Task: estimate the r2SCAN result for orthorhombic TlIn2IO8 (Cmmm).
Answer: volume per atom 12.9 Å³/atom

Task: estimate the r2SCAN result for La3Pd8Ag (R3m).
Answer: bulk elastic modulus 109 GPa

Task: estimate the r2SCAN result for monoclinic KCO2N3 (P21/c).
Answer: 11 component of the elastic stiffness tensor in Voigt notation 38.1 GPa, 12 component of the elastic stiffness tensor in Voigt notation 9.7 GPa, 13 component of the elastic stiffness tensor in Voigt notation 17.7 GPa, 22 component of the elastic stiffness tensor in Voigt notation 17.2 GPa, 23 component of the elastic stiffness tensor in Voigt notation 12.4 GPa and 33 component of the elastic stiffness tensor in Voigt notation 28.3 GPa

Task: estimate the r²SCAN shifted to the HSE06 gap result for Ag3Br2F (Cmc21).
Answer: refractive index n_a at 589 nm 2.27, refractive index along the b axis at 589 nm 2.24 and c-axis refractive index at 589 nm 2.23

Task: estimate the r²SCAN+rVV10 result for rhombohedral Bi6US12 (R-3).
Answer: mean net atomic charge of Bi from Bader analysis 1.45 e, mean net atomic charge of U from Bader analysis 2.19 e and mean net atomic charge of S from Bader analysis -0.91 e

Task: estimate the r2SCAN result for tetragonal ZrTaCu2Ge4 (P4mm).
Answer: electric field gradient V_zz at Zr 1.29 ×10²¹ V/m², η of the EFG at Zr 0.00, modulus of the zirconium nuclear quadrupole coupling e²Qq/h 5.50 MHz, max. NQR freq. (Zr) 1.65 MHz, electric field gradient V_zz at Ta -9.75 ×10²¹ V/m² and η of the EFG at Ta 0.00

Q: What does r²SCAN shifted to the HSE06 gap give for LiZnAsS4 (I-4)?
A: The n_o(589 nm) is 2.35 and the c-axis refractive index at 589 nm is 2.28.

Q: What does r²SCAN+rVV10 give for tetragonal Sr5Bi2O2 (P4/mmm)?
A: The density-of-states mass of conduction electrons is 0.33 m0, the N_c at 300 K is 4.8e+18 cm⁻³, the gap to the next-higher conduction band is 0.49 eV, the effective hole mass is 0.30 m0, the hole DOS mass m_dh is 0.64 m0 and the valence-band effective DOS at 300 K is 1.3e+19 cm⁻³.